HMe-amd adsorbed on Ni(111), HMe-amd: N,N'-dimethylacetamidine
functional: rev-vdW-DF2
remark: this method missed its lab check on binding energies
harmonic free energy of adsorption at 10 Pa and 200 °C: -0.07 eV
harmonic free energy of adsorption at 10 Pa and 300 °C: 0.25 eV
harmonic free energy of adsorption at 10 Pa and 400 °C: 0.56 eV

amorphous SiO2 with 4.1 OH per nm², reaction O-[C4H12NSi]* + Ta(NMe2)5 → O-Ta(NMe2)4* + [C4H12NSi]NMe2 (Ta(NMe2)5 = pentakis(dimethylamido)tantalum) at a full inhibitor layer of bis(dimethylamino)dimethylsilane (bound by SiMe2(NMe2)2 + H* → SiC4H12N* + C2H7N; 2.1 per nm²), 1.45 nm² cell
functional: HSE06-D3(BJ)//r2SCAN+rVV10
remark: not checked against measurements; one patch of a glass that a learned potential made; the slab has a lower form
adsorbed-product state energy with respect to the isolated reactants: 1.27 eV
reaction energy between isolated reactants and isolated products: 0.26 eV

cubic Y2O3 (space group #206), diffusion of O-site F via O vacancies, path: the lowest for long-range travel, charge +1
functional: r²SCAN
remark: a rival form or path lies close; not checked against measurements
pressure derivative of the migration barrier, dE_m/dP: -0.4 Å3
rate of change of the diffusion barrier with equibiaxial tensile strain in the (001) plane, lowest value over orientations: -105 meV/%
biaxial strain sensitivity of the activation energy for migration, (001) plane, tension positive, signed maximum over orientations: 65 meV/%
minimum strain derivative of the migration barrier over orientations, uniaxial stress along [110] (tensile strain positive): -66 meV/%
maximum strain derivative of the migration barrier over orientations, uniaxial stress along [110] (tensile strain positive): 41 meV/%

surface reaction CH3C(CH3)NH_ads → CH3C(CH3)N_ads + H_ads on single-crystal Mo(111)
functional: harmonic transition-state theory on RPBE//rev-vdW-DF2
base-10 logarithm of the forward reaction rate constant in s⁻¹ at 200 °C: 4.6
base-10 logarithm of the forward reaction rate constant in s⁻¹ at 300 °C: 6.1
base-10 logarithm of the forward reaction rate constant in s⁻¹ at 400 °C: 7.2
log₁₀(k_−1/s⁻¹), reverse step, per site with θ = 1 for each reacting adsorbate, T = 300 °C: 1.6
log10 of the reactive sticking probability at 300 °C: -4.7

oxygen vacancy with 2 incorporated hydrogen atoms near the interface of amorphous Al2O3 on amorphous InGa3Zn2O8, 0.3 Å into the a-InGa3Zn2O8 from interface 1
functional: HSE
remark: one site in one model
total spin magnetisation in charge state +1: 1 μ_B
largest Hirshfeld-projected spin on any one atom, an H atom, charge state +1: 0.36 μ_B

TiN(100) (clean surface), reaction MoCl5 → MoCl4* + Cl* at a full inhibitor layer of butylamine (bound by BuNH2 → C4H10N* + ½ H2; 5.6 per nm²), 1.78 nm² surface unit cell
functional: rev-vdW-DF2//r2SCAN+rVV10
remark: not checked against measurements; from a constrained structure, not a true saddle; the adsorbed precursor is ionized, so this holds only at about one per cell
activation energy Ea referenced to the adsorbed state: 0.73 eV

gaseous Ag(allyl)⁻, doublet, anion of: (allyl)silver
functional: ωB97X-D3(BJ)
zero-point energy: 1.843 eV

gaseous SnFBr, name: bromofluorotin
functional: ωB97M-V//ωB97X-D3(BJ)
Sn 5p character of the excess-electron orbital in the relaxed anion: 89 %
Br 4p character of the excess-electron orbital in the relaxed anion: 5 %
rms radius of the added electron's orbital at the anion equilibrium geometry: 2.1 Å

fcc Ir(100) surface covered by a thin Ru layer quenched from the melt, layer with 27 atoms nm⁻², mean of 2 structures, cell cross-section 118 Å²
functional: LAK + Boltzmann transport
remark: the same calculation in r2SCAN missed its lab check; a learned potential made the layer; so thin a layer can crystallize, which makes the result depend on the cell
drift-momentum loss fraction 1 − p on electron scattering (specular = 0): 0.444
(ρ − ρ_bulk)·d per surface of a thick film: 3.34 μΩ cm nm

rutile-type TiO2 with 2 substitutional Zn on the Ti sublattice and 2 vacancies on the O sublattice per 8-formula-unit cell, energetically most favorable arrangement found, stress-free (P1), referred to the ideal rutile cell with a ≤ b
functional: LDA
remark: the same calculation in r2SCAN+rVV10 missed its lab check; the rutile cell is probably only metastable; the cell is polar, so this may be a frozen ferroelectric's response; undoped rutile TiO2 comes out much too soft
soft-mode wavenumber along a: 194 cm-1
soft-mode frequency along the b axis: 272 cm-1
frequency of the c-polarised soft phonon: 389 cm-1
a-axis soft-mode contribution normalized to the a-axis ionic dielectric constant: 0.11
fraction of the b-axis ionic permittivity due to the soft mode: 0.17
relative weight of the soft mode in the phonon part of the permittivity (E ∥ c): 0.14

gas-phase dissociative electron attachment e⁻ + Ta(NEt2)2 → Ta(NEt2) + NEt2⁻
functional: ωB97M-V//ωB97X-D3(BJ)
remark: not checked against measurements
thermochemical threshold at 0 K: 3.27 eV

aniline adsorbed on bare monoclinic WO3(001), non-dissociative adsorption, θ = 0.92 nm⁻²
functional: RPBE-D3//r2SCAN+rVV10
energy of adsorption, negative when adsorption is favorable: -1.27 eV

an O vacancy with added N near the interface of amorphous SiO2 on amorphous InGaZnO4, 6.4 Å into the amorphous InGaZnO4 from interface 1
functional: HSE
remark: one site in one model
total spin magnetisation in charge state +4: 1 μ_B
N–O bond length, the shortest bond of the N atom, in charge state +4: 1.31 Å
IAO atomic charge of N for the defect in charge state +4: 0.10 e
largest Hirshfeld-projected spin on any one atom, an N atom, charge state +4: 0.50 μ_B

amorphous ternary oxide containing indium and gallium in a mole ratio of 1 to 2, In atom (bonded to 6 O; 3.96 Å from the defect) at an O vacancy (charge 0; the missing O was bonded to 1 In and 2 Ga; nearest metals Ga at 1.6 Å, Ga at 1.8 Å, In at 2.2 Å, Ga at 3.2 Å and Ga at 3.5 Å)
functional: r²SCAN
remark: such values missed their lab check, which had only other elements; a learned potential made the glass
¹¹⁵In nuclear quadrupole coupling constant (C_Q): -327 MHz
EFG tensor asymmetry: 0.54

unmodified tantalum (110), ordered monolayer of the thiol C10H5F17S (R-SH → RS* + ½ H2, R = 1H,1H,2H,2H-perfluorodecyl), 2.61 × 10¹⁴ molecules/cm², 1 per cell
functional: optB88-vdW on rev-vdW-DF2 geometries
remark: not checked against measurements; noisy by about 0.05 eV
WF of the uncoated surface: 4.99 eV

OH adsorbed on Ir(111) precovered with 1.9 (MeCp) per nm², 1.61 nm² cell
functional: rev-vdW-DF2
shortest adsorbate-to-substrate O–Ir bond distance: 2.03 Å
intra-adsorbate O–H bond length: 0.98 Å